Relaxed structures from a DFT study of In on Ga's site at the P core of the 30° Shockley partial in GaP (F-43m)

They can include metastable forms and reference structures, such as a clean host or a free molecule. Learned potentials proposed many of the starting structures, and made any amorphous part.

The defect in the dipole's cell (Ga287InP288, charge -2), relaxed in r2SCAN:
576
Lattice="20.6184 -18.908 0.9328 19.5518 18.908 -0.8187 0 0 15.4207" pbc="T T T"
P 12.018 9.053 -0.345
Ga 27.627 9.859 -0.276
P 16.534 5.896 -0.176
Ga 25.443 6.685 -0.195
P 18.743 9.035 -0.155
P 25.417 9.041 -0.198
Ga 14.262 9.828 -0.224
P 14.286 12.193 -0.196
P 21.072 2.743 -0.067
Ga 16.586 3.533 -0.115
Ga 23.287 3.534 -0.091
P 23.226 5.893 -0.143
Ga 18.764 6.675 -0.144
Ga 20.971 9.822 -0.148
P 20.977 12.181 -0.113
Ga 16.529 12.971 -0.122
Ga 23.202 12.977 -0.142
P 23.237 15.333 -0.067
Ga 21.181 0.385 0.045
P 16.589 15.331 -0.037
Ga 18.832 16.131 -0.009
Ga 12.448 -2.79 0.235
Ga 25.827 -2.747 0.23
P 28.168 -6.671 0.389
Ga 10.294 -5.93 0.42
P 10.263 -3.6 0.412
P 30.424 -3.449 0.389
Ga 30.407 -5.837 0.481
P 8.072 -6.711 0.574
Ga 5.906 -2.754 0.706
Ga 32.692 -2.703 0.829
P 5.977 -0.39 0.87
Ga 3.812 0.399 0.904
P 39.62 -0.409 1.079
Ga 37.427 0.394 1.13
P 32.863 -0.356 1.232
P 4.067 2.761 1.163
Ga 6.35 3.509 1.245
P 6.391 5.888 1.332
Ga 33.164 3.603 1.443
P 33.202 5.951 1.477
Ga 8.642 6.658 1.497
P 10.96 2.832 1.607
P 30.951 2.888 1.61
Ga 28.76 6.742 1.61
P 28.743 9.087 1.63
Ga 10.894 9.859 1.559
Ga 13.206 3.551 1.723
P 13.172 5.915 1.657
P 26.561 5.908 1.724
Ga 15.405 6.688 1.737
P 15.392 9.049 1.717
Ga 24.299 9.815 1.739
P 8.954 -0.609 1.756
P 17.718 2.744 1.836
P 24.407 2.749 1.839
Ga 19.941 3.526 1.848
Ga 26.615 3.546 1.777
P 19.883 5.886 1.792
Ga 22.106 6.671 1.784
P 22.078 9.028 1.776
Ga 17.627 9.826 1.771
P 17.642 12.187 1.807
P 24.29 12.165 1.772
Ga 19.875 12.975 1.825
P 28.886 -0.391 1.882
Ga 24.536 0.39 1.936
P 19.925 15.335 1.908
Ga 22.16 16.137 1.886
P 15.618 -0.399 2.002
P 22.327 -0.405 1.971
In 11.173 0.347 2.044
Ga 17.833 0.385 1.975
P 18.007 -16.145 2.126
Ga 20.234 -15.349 2.097
P 20.235 -3.546 2.103
Ga 15.752 -2.756 2.119
Ga 22.457 -2.763 2.108
P 20.299 -12.987 2.17
Ga 15.866 -12.183 2.222
Ga 22.533 -12.203 2.183
P 15.871 -9.829 2.242
P 22.553 -9.838 2.206
Ga 18.091 -9.046 2.203
P 18.069 -6.688 2.182
P 24.781 -6.695 2.221
Ga 13.6 -5.9 2.248
Ga 20.291 -5.905 2.171
P 13.546 -3.545 2.196
P 26.973 -3.537 2.198
Ga 29.204 -2.71 2.24
Ga 30.937 0.63 2.242
Ga 24.791 -9.06 2.251
Ga 27.015 -5.899 2.29
P 29.279 -9.863 2.393
Ga 11.411 -9.037 2.353
P 11.385 -6.683 2.362
P 31.532 -6.666 2.444
Ga 9.143 -2.795 2.367
Ga 6.951 -5.953 2.523
P 6.957 -3.624 2.596
Ga 33.785 -5.911 2.654
P 33.836 -3.549 2.739
Ga 36.103 -2.78 2.832
Ga 7.199 0.358 2.839
P 2.749 -0.401 2.857
Ga 0.55 0.396 2.919
P 36.327 -0.421 3.038
Ga 34.139 0.36 3.131
P 7.473 2.715 3.195
P 34.247 2.75 3.327
Ga 32.095 6.733 3.417
Ga 9.746 3.468 3.485
Ga 29.886 3.702 3.547
P 9.764 5.859 3.474
P 29.858 6.024 3.538
P 12.015 9.047 3.514
Ga 12.008 6.664 3.561
Ga 14.257 9.828 3.634
Ga 27.634 9.841 3.581
P 14.343 2.734 3.694
P 27.727 2.76 3.697
Ga 16.576 3.523 3.744
P 16.527 5.887 3.68
P 23.23 5.891 3.709
Ga 18.759 6.67 3.713
Ga 25.447 6.686 3.658
P 18.741 9.031 3.7
P 25.417 9.041 3.656
Ga 20.969 9.819 3.708
P 14.279 12.197 3.662
P 20.978 12.179 3.743
Ga 16.523 12.972 3.737
Ga 23.204 12.971 3.717
Ga 27.802 0.376 3.825
P 21.074 2.743 3.783
Ga 23.287 3.532 3.76
P 16.576 15.333 3.828
P 23.242 15.331 3.797
Ga 18.819 16.131 3.848
P 18.997 -0.403 3.894
P 25.608 -0.405 3.901
Ga 14.5 0.377 3.945
Ga 21.203 0.385 3.883
P 21.335 -16.142 4.018
Ga 23.582 -15.352 4.028
P 16.896 -3.549 4.04
Ga 19.107 -2.761 4.017
Ga 16.904 -15.352 4.069
P 16.965 -12.988 4.133
P 23.646 -12.986 4.113
Ga 19.188 -12.2 4.104
P 19.204 -9.837 4.127
Ga 21.432 -9.054 4.129
P 21.415 -6.693 4.106
Ga 16.949 -5.906 4.107
Ga 23.646 -5.913 4.133
P 23.591 -3.553 4.058
Ga 25.818 -2.756 4.092
Ga 25.893 -12.212 4.179
P 12.541 -9.831 4.249
P 25.918 -9.839 4.194
Ga 14.758 -9.047 4.176
P 14.735 -6.695 4.158
P 28.171 -6.667 4.244
P 30.438 -3.445 4.24
Ga 12.442 -2.806 4.158
P 12.313 -0.468 4.15
Ga 28.161 -9.048 4.295
Ga 10.268 -5.901 4.314
Ga 30.412 -5.834 4.334
P 10.222 -3.538 4.333
P 8.064 -6.722 4.433
Ga 5.923 -2.794 4.563
Ga 32.727 -2.734 4.671
Ga 31.003 0.627 4.722
P 6.089 -0.427 4.756
Ga 3.889 0.395 4.798
P 39.582 -0.408 4.938
Ga 37.382 0.395 5.005
P 4.077 2.762 5.023
P 33.048 -0.413 5.076
Ga 6.342 3.536 5.099
P 6.389 5.904 5.19
Ga 33.184 3.608 5.273
P 33.209 5.954 5.323
P 30.986 2.872 5.425
Ga 8.638 6.671 5.362
Ga 10.892 9.862 5.415
P 10.936 2.657 5.498
P 13.146 5.868 5.516
Ga 28.755 6.74 5.492
P 28.744 9.079 5.497
Ga 13.182 3.492 5.591
Ga 26.606 3.546 5.612
P 19.888 5.888 5.646
P 26.556 5.906 5.58
Ga 15.387 6.662 5.592
Ga 22.111 6.672 5.637
P 15.381 9.029 5.571
P 22.081 9.029 5.631
Ga 17.618 9.813 5.625
Ga 24.302 9.813 5.596
P 24.293 12.166 5.634
P 29.061 -0.341 5.728
P 17.732 2.744 5.687
P 24.4 2.747 5.694
Ga 19.951 3.53 5.7
P 17.637 12.175 5.659
Ga 19.869 12.968 5.679
Ga 22.147 16.134 5.742
P 15.708 -0.412 5.833
P 22.307 -0.408 5.833
Ga 17.897 0.387 5.814
Ga 24.505 0.388 5.812
P 19.917 15.328 5.759
P 17.997 -16.144 5.984
Ga 20.228 -15.349 5.954
P 20.295 -12.985 6.025
Ga 22.53 -12.199 6.039
P 18.07 -6.69 6.036
Ga 20.291 -5.907 6.025
P 13.595 -3.598 6.049
P 20.235 -3.549 5.958
Ga 15.787 -2.772 5.967
Ga 22.454 -2.765 5.964
Ga 15.871 -12.182 6.072
P 15.873 -9.829 6.094
P 22.553 -9.834 6.062
Ga 24.792 -9.054 6.11
Ga 18.092 -9.047 6.057
P 24.787 -6.687 6.078
Ga 13.626 -5.945 6.103
Ga 27.024 -5.886 6.145
P 26.994 -3.519 6.051
Ga 29.232 -2.677 6.088
Ga 11.174 0.342 6.067
Ga 11.424 -9.085 6.191
P 11.416 -6.747 6.183
P 29.277 -9.856 6.253
P 31.529 -6.664 6.301
Ga 6.959 -5.965 6.387
Ga 9.169 -2.893 6.372
Ga 33.779 -5.909 6.519
P 6.953 -3.623 6.477
P 33.822 -3.545 6.616
Ga 36.084 -2.767 6.696
P 2.73 -0.404 6.693
Ga 0.54 0.4 6.75
Ga 7.068 0.387 6.763
P 36.256 -0.403 6.924
Ga 34.05 0.422 7.047
P 7.457 2.726 7.046
P 9.16 -0.609 7.092
P 34.231 2.786 7.192
P 9.764 5.839 7.32
Ga 32.095 6.712 7.273
Ga 9.758 3.445 7.352
Ga 29.891 3.592 7.383
P 29.875 5.947 7.386
Ga 12.005 6.657 7.416
P 12.012 9.041 7.367
Ga 27.627 9.836 7.439
P 14.375 2.734 7.548
P 27.707 2.773 7.543
P 16.534 5.893 7.534
Ga 25.443 6.677 7.516
P 25.415 9.032 7.513
Ga 14.256 9.819 7.488
P 14.281 12.186 7.514
Ga 27.876 0.421 7.62
P 21.077 2.742 7.64
Ga 16.597 3.533 7.595
Ga 23.29 3.533 7.618
P 23.226 5.89 7.566
Ga 18.764 6.673 7.567
P 18.741 9.033 7.556
Ga 20.969 9.818 7.563
P 20.971 12.176 7.6
Ga 16.524 12.967 7.588
Ga 23.196 12.965 7.576
P 25.664 -0.393 7.728
P 16.58 15.327 7.672
P 23.216 15.322 7.654
Ga 18.821 16.129 7.701
P 19.001 -0.404 7.763
Ga 14.633 0.385 7.751
Ga 21.202 0.384 7.75
P 21.334 -16.141 7.871
Ga 16.901 -15.347 7.929
Ga 23.58 -15.35 7.888
P 16.906 -3.555 7.902
P 23.598 -3.546 7.911
Ga 19.115 -2.762 7.876
Ga 25.826 -2.747 7.939
P 12.482 -0.455 7.854
P 16.962 -12.984 7.99
P 23.643 -12.985 7.968
Ga 19.186 -12.198 7.96
Ga 25.891 -12.216 8.044
P 19.204 -9.835 7.982
Ga 14.758 -9.065 8.036
Ga 21.432 -9.051 7.985
P 14.743 -6.714 8.024
P 21.418 -6.69 7.961
Ga 16.954 -5.913 7.965
Ga 23.649 -5.908 7.988
Ga 12.498 -2.823 7.981
P 12.54 -9.85 8.109
P 25.916 -9.843 8.054
P 28.166 -6.667 8.102
P 30.423 -3.448 8.1
Ga 28.157 -9.047 8.154
Ga 10.326 -6.063 8.15
Ga 30.406 -5.835 8.192
P 10.35 -3.753 8.163
P 8.075 -6.735 8.291
Ga 5.877 -2.783 8.429
Ga 32.691 -2.701 8.539
P 5.923 -0.416 8.628
Ga 3.768 0.408 8.67
P 39.601 -0.41 8.778
Ga 37.412 0.396 8.832
P 32.862 -0.355 8.94
P 4.06 2.764 8.887
Ga 6.344 3.509 8.98
P 6.388 5.885 9.052
Ga 33.163 3.602 9.155
P 33.201 5.949 9.19
Ga 8.641 6.652 9.217
P 10.988 2.683 9.338
P 30.95 2.886 9.321
Ga 28.76 6.731 9.322
P 28.748 9.072 9.343
Ga 10.891 9.856 9.269
P 9.224 -0.62 9.376
Ga 13.213 3.516 9.441
P 13.162 5.885 9.367
P 26.561 5.902 9.435
Ga 15.398 6.672 9.447
P 15.385 9.037 9.428
P 17.735 2.747 9.544
Ga 26.615 3.542 9.488
P 19.89 5.891 9.501
Ga 22.112 6.676 9.494
P 22.084 9.033 9.486
Ga 17.62 9.818 9.481
Ga 24.306 9.82 9.451
P 17.634 12.18 9.517
P 24.303 12.174 9.484
Ga 19.866 12.968 9.537
P 28.883 -0.39 9.594
Ga 24.54 0.389 9.648
P 24.407 2.748 9.55
Ga 19.953 3.532 9.556
P 19.907 15.328 9.618
Ga 22.134 16.132 9.605
P 15.707 -0.408 9.705
P 22.333 -0.405 9.684
Ga 11.324 0.35 9.706
Ga 17.896 0.39 9.682
P 18.002 -16.143 9.837
Ga 20.228 -15.346 9.81
P 20.241 -3.548 9.816
Ga 15.796 -2.768 9.826
Ga 22.461 -2.763 9.82
P 20.294 -12.984 9.881
Ga 15.866 -12.189 9.934
Ga 22.528 -12.2 9.897
P 22.549 -9.836 9.918
Ga 18.092 -9.049 9.914
P 18.074 -6.691 9.895
P 24.778 -6.693 9.935
Ga 20.294 -5.906 9.882
P 13.603 -3.585 9.907
P 26.971 -3.534 9.91
P 15.873 -9.836 9.955
Ga 24.787 -9.059 9.968
Ga 13.629 -5.939 9.957
Ga 27.012 -5.896 10.002
Ga 9.218 -2.908 10.041
Ga 29.202 -2.709 9.95
Ga 30.936 0.629 9.954
P 29.277 -9.868 10.104
Ga 11.434 -9.104 10.064
P 11.433 -6.772 10.072
P 31.53 -6.668 10.154
Ga 6.97 -5.944 10.238
P 6.982 -3.599 10.306
Ga 33.782 -5.913 10.364
P 33.832 -3.55 10.448
Ga 36.098 -2.78 10.542
Ga 7.233 0.32 10.514
P 2.675 -0.408 10.571
Ga 0.497 0.401 10.626
P 36.321 -0.42 10.746
Ga 34.134 0.361 10.841
P 7.515 2.677 10.892
P 34.243 2.751 11.04
Ga 32.099 6.724 11.139
Ga 9.794 3.43 11.207
P 9.776 5.831 11.168
P 12.015 9.043 11.221
Ga 29.885 3.699 11.26
P 29.859 6.021 11.252
Ga 12.011 6.66 11.27
Ga 14.256 9.826 11.343
Ga 27.636 9.843 11.29
P 14.371 2.741 11.404
P 27.727 2.759 11.409
P 16.535 5.893 11.389
P 23.232 5.893 11.42
Ga 18.765 6.674 11.422
Ga 25.448 6.687 11.368
P 18.744 9.034 11.41
P 25.42 9.041 11.367
Ga 20.972 9.821 11.418
P 14.276 12.195 11.372
Ga 16.519 12.97 11.448
Ga 23.205 12.975 11.427
Ga 27.801 0.376 11.539
P 21.078 2.745 11.495
Ga 16.594 3.531 11.452
Ga 23.29 3.534 11.472
P 20.979 12.18 11.452
P 16.57 15.331 11.538
P 23.242 15.33 11.497
P 19.015 -0.402 11.617
P 25.606 -0.404 11.616
Ga 14.553 0.383 11.595
Ga 21.216 0.387 11.6
Ga 18.811 16.13 11.562
P 21.324 -16.14 11.73
Ga 19.117 -2.76 11.733
P 12.371 -0.428 11.658
Ga 16.9 -15.351 11.782
Ga 23.574 -15.349 11.752
P 16.962 -12.987 11.848
P 23.64 -12.984 11.825
Ga 19.185 -12.198 11.817
P 19.201 -9.836 11.841
Ga 21.429 -9.052 11.842
P 21.413 -6.691 11.821
Ga 16.956 -5.908 11.823
Ga 23.644 -5.911 11.847
P 16.909 -3.551 11.761
P 23.59 -3.551 11.772
Ga 12.463 -2.79 11.813
Ga 25.817 -2.754 11.805
Ga 25.892 -12.222 11.903
P 25.918 -9.846 11.907
Ga 14.762 -9.056 11.892
P 14.746 -6.707 11.878
P 30.437 -3.445 11.95
P 12.548 -9.844 11.981
Ga 28.158 -9.047 12.004
P 28.169 -6.667 11.953
Ga 10.306 -5.963 11.986
Ga 30.41 -5.834 12.044
P 10.288 -3.629 11.982
P 8.079 -6.721 12.142
Ga 5.912 -2.756 12.273
Ga 32.727 -2.734 12.382
P 6.026 -0.403 12.43
Ga 31.004 0.626 12.435
Ga 3.846 0.388 12.478
P 39.559 -0.409 12.653
Ga 37.367 0.395 12.719
P 4.077 2.753 12.73
P 33.051 -0.413 12.789
Ga 6.367 3.474 12.822
P 6.399 5.865 12.895
Ga 33.183 3.609 12.991
P 33.209 5.955 13.047
P 30.986 2.871 13.138
Ga 8.641 6.662 13.055
Ga 10.892 9.86 13.122
P 9.074 -0.557 13.215
P 10.98 2.684 13.198
P 13.162 5.887 13.222
Ga 28.756 6.746 13.203
P 28.744 9.086 13.209
Ga 13.199 3.515 13.296
Ga 26.606 3.549 13.324
P 26.557 5.909 13.291
Ga 15.397 6.674 13.301
Ga 22.113 6.676 13.348
P 15.387 9.038 13.28
P 22.085 9.034 13.341
Ga 17.623 9.819 13.335
Ga 24.306 9.824 13.305
P 24.303 12.177 13.338
P 29.062 -0.341 13.44
P 17.732 2.748 13.4
P 24.4 2.749 13.407
Ga 19.951 3.532 13.412
P 19.89 5.891 13.356
P 17.639 12.179 13.369
Ga 19.872 12.97 13.388
Ga 22.152 16.135 13.447
P 15.691 -0.403 13.532
Ga 11.165 0.319 13.54
Ga 17.883 0.39 13.521
Ga 24.504 0.39 13.529
P 19.921 15.329 13.466
P 22.304 -0.406 13.555
P 17.992 -16.144 13.696
Ga 20.222 -15.347 13.668
P 20.293 -12.984 13.737
Ga 20.289 -5.905 13.741
P 13.581 -3.576 13.74
P 20.232 -3.546 13.678
Ga 15.775 -2.762 13.675
Ga 22.453 -2.763 13.68
Ga 15.87 -12.18 13.79
Ga 22.527 -12.197 13.752
P 15.871 -9.826 13.816
P 22.553 -9.833 13.773
Ga 24.792 -9.055 13.821
Ga 18.091 -9.044 13.773
P 18.068 -6.687 13.757
P 24.787 -6.687 13.788
Ga 13.619 -5.924 13.802
P 26.995 -3.519 13.762
Ga 29.232 -2.678 13.799
Ga 11.422 -9.065 13.914
P 11.41 -6.725 13.91
Ga 27.024 -5.887 13.855
Ga 9.175 -2.76 13.915
P 29.278 -9.862 13.952
P 31.528 -6.665 14.01
Ga 6.967 -5.927 14.09
Ga 33.779 -5.909 14.229
P 6.978 -3.59 14.164
P 33.822 -3.545 14.327
Ga 36.084 -2.767 14.409
P 2.711 -0.405 14.386
Ga 7.303 0.313 14.444
Ga 0.531 0.4 14.457
P 36.258 -0.404 14.644
Ga 34.052 0.419 14.763
P 7.503 2.695 14.769
P 34.233 2.784 14.906
Ga 9.764 3.483 15.029
P 9.771 5.869 15.012
Ga 32.091 6.73 14.992
Ga 29.892 3.597 15.095
P 29.874 5.954 15.097
Ga 12.013 6.673 15.12
Ga 27.878 0.423 15.331
P 14.363 2.742 15.258
P 27.709 2.776 15.254
P 12.399 -0.452 15.417
P 25.666 -0.392 15.441
Ga 14.552 0.381 15.431
P 18.971 -0.4 15.483
P 21.335 -16.141 15.577
Ga 23.583 -15.351 15.591
Ga 16.901 -15.347 15.643
P 16.883 -3.543 15.619
P 23.598 -3.546 15.623
Ga 19.097 -2.758 15.59
P 16.963 -12.984 15.704
P 23.646 -12.986 15.674
Ga 19.187 -12.198 15.673
Ga 25.899 -12.226 15.742
P 19.205 -9.835 15.695
Ga 21.433 -9.051 15.697
Ga 14.749 -9.043 15.75
P 14.724 -6.689 15.738
P 21.419 -6.69 15.674
Ga 16.94 -5.901 15.68
Ga 23.649 -5.907 15.699
P 12.53 -9.825 15.835
P 25.92 -9.849 15.757
Ga 28.16 -9.053 15.858
